Calculated properties

a mean-field microkinetic model on optB88-vdW//rev-vdW-DF2 (worse than guessing on published processes) run on Ir deposition on an Ir(100) substrate by thermal ALD with sequential exposures to Ir(CH2CHCH2)(CO)3 and then O3, doses: 10 Pa for 2 s then 100 Pa for 10 s, with 5 s purges (remark: this model missed its lab check; the precursor already loosens a ligand as it lands; the model has no sink for the precursor's carbon, so any that stays limits growth; unlimited, CVD-like growth from an endless supply of gas, with solid C favoured) finished: net Ir atom uptake per ALD cycle at 300 °C = 23 atoms/nm²